First-principles data

formula; case; method; remark; result
cyclo[CH2CH2CH2CH2CH2CH2CH2CH2]* → cyclo[CH2CH2CH2CH2CH2CH2CH2CH]* + H* on Ru(0001); -; rev-vdW-DF2; this method missed its lab check; "activation barrier from the adsorbed reactant 0.73 eV; energy of the transition state relative to the gas-phase reactant -0.13 eV"
reaction Mo((CH3)3CN)2(N(CH3)2)2* → Mo((CH3)3CN)2(N(CH3)2)* + N(CH3)2* on Mo(110) precovered with 9.1 H per nm²; 1.75 nm² surface supercell; optB88-vdW//rev-vdW-DF2; the same calculation in rev-vdW-DF2 missed its lab check on clean surfaces' barriers; "activation barrier from the adsorbed reactant 0.66 eV; energy of the transition state relative to the gas-phase reactant -3.55 eV; energy of the transition state less that on the clean surface, both relative to the gas 0.46 eV"